First-principles data

silver bismuth sulfide Ag3BiS4 in I-42m by HSE06 hybrid DFT (remark: doubtful) → calculated smallest direct gap 0.244 eV
Cu-Sn compound CuSn5 in Cmmm by r2SCAN meta-GGA (remark: without LO-TO splitting) → highest zone-center phonon frequency 166 cm-1
lead cadmium sulfide Pb6CdS7 in I4/mmm by r²SCAN+rVV10 → hole mass (harmonic mean over directions) 0.231 m_e
ordered In0.2Ga0.8As0.2Sb0.8 in R3m by r2SCAN meta-GGA → density of states within about 0.2 eV of the Fermi level 0.032 states/eV per atom